{"formula": "alpha-quartz silicon(IV) oxide", "case": "Hf_{Si}-H_{i} complex, net spin 1 μB at charge 0 and 0 μB at charge -1, in a metastable form at charge 0", "xc": "r2SCAN", "remark": "one charge is never the lowest (negative U); one vibration describes it poorly; such values missed their lab check", "Huang–Rhys factor in charge state 0, starting from the geometry of charge state -1": 60, "effective vibrational energy ħΩ of the charge 0 state along the 0/-1 configuration coordinate [meV]": 27, "Huang–Rhys factor in charge state -1, starting from the geometry of charge state 0": 53, "effective vibrational energy ħΩ of the charge -1 state along the 0/-1 configuration coordinate [meV]": 54, "free-to-bound emission linewidth at 0 K (hole capture in charge state -1) [eV]": 0.61}